{"formula": "cubic ordered Cs0.5K0.5TaO3", "sg": "Fm-3m", "xc": "rMS-RPBEl", "formation energy [eV per atom]": -2.28}
{"formula": "tetragonal CaMgGe2P4", "sg": "I-4", "xc": "AM05", "remark": "doubtful: it includes the strain energy of another functional's geometry", "formation energy [eV per atom]": -0.35}
{"formula": "monoclinic BaAs2", "sg": "C2/c", "xc": "DFT (r2SCAN)", "formation energy [eV per atom]": -0.92}
{"formula": "TaMoIr10", "sg": "C2/m", "xc": "r2SCAN+rVV10", "remark": "doubtful: it includes the strain energy of another functional's geometry", "formation energy [eV per atom]": -0.34}
{"formula": "cubic Ti3Te", "sg": "Pm-3m", "xc": "hybrid DFT (HSE06)", "remark": "doubtful: it includes the strain energy of another functional's geometry", "formation energy [eV per atom]": -0.35}
{"formula": "rhombohedral nitrate of soda (NaNO3)", "sg": "R32", "xc": "hybrid DFT (HSE06)", "formation energy [eV per atom]": -0.94, "experiment": "NaNO3 (R-3c): formation enthalpy = -468 kJ/mol (298 K)"}
{"formula": "MoCu2", "sg": "P4/mmm", "xc": "rev-vdW-DF2", "remark": "doubtful: it includes the strain energy of another functional's geometry", "formation energy [eV per atom]": 0.82}
{"formula": "tetragonal PbCs2H4", "sg": "I4/mmm", "xc": "PET-MAD-S 1.6+D3(BJ) (machine-learned potential)", "formation energy [eV per atom]": -0.07}
{"formula": "orthorhombic InScMgS4", "sg": "Imma", "xc": "PET-OMAD-S (machine-learned potential)", "formation energy [eV per atom]": -1.34}
{"formula": "rhombohedral ZnCuBa2", "sg": "R3m", "xc": "DFT (PBEsol)", "formation energy [eV per atom]": -0.11}
{"formula": "orthorhombic BiLi2Rb4Sb", "sg": "Amm2", "xc": "hybrid DFT (HSE06)", "formation energy [eV per atom]": -0.50}
{"formula": "tetragonal Al4CuTi5", "sg": "P4/mmm", "xc": "DFT (r2SCAN)", "formation energy [eV per atom]": -0.38}
{"formula": "Mg4CuAg3Al4", "sg": "P2/m", "xc": "DFT (r2SCAN)", "formation energy [eV per atom]": -0.15}
{"formula": "Zr2V2SnGe", "sg": "Imma", "xc": "PET-MAD-S 1.6 (machine-learned potential)", "formation energy [eV per atom]": -0.52}
{"formula": "monoclinic MoZrSe4", "sg": "C2/m", "xc": "DFT (r2SCAN)", "remark": "doubtful: it includes the strain energy of another functional's geometry", "formation energy [eV per atom]": -0.98}
{"formula": "monoclinic ScYLi2SeS3", "sg": "Pm", "xc": "DFT (r2SCAN)", "formation energy [eV per atom]": -2.04}